{"compound": "GaAlIn₂O₆", "space_group": "#146", "method": "GGA-PBEsol", "C33 [GPa]": 245.8, "C44 [GPa]": 77.06, "Γ-point frequency of the computational cell's topmost phonon branch [cm⁻¹]": 652.3, "E_mix (ref. GaAl₃O₆ and GaIn₃O₆, both R3) [meV per atom]": 21.57, "Poisson's ratio (Voigt–Reuss–Hill average)": 0.291, "longitudinal acoustic velocity (polycrystalline average) [km/s]": 6.688}
{"compound": "NbSi₂C₃", "space_group": "#156", "method": "GGA-PBEsol", "C33 [GPa]": 424.3, "C44 [GPa]": 3.01}
{"compound": "YSi₂TaO₈", "space_group": "#82", "method": "GGA-PBEsol", "C33 [GPa]": 317.6, "C44 [GPa]": 85.79, "Poisson's ratio (Voigt–Reuss–Hill average)": 0.304, "longitudinal acoustic velocity (polycrystalline average) [km/s]": 7.661, "shear sound speed (polycrystalline) [km/s]": 4.063, "Debye temperature (elastic) [K]": 629.8}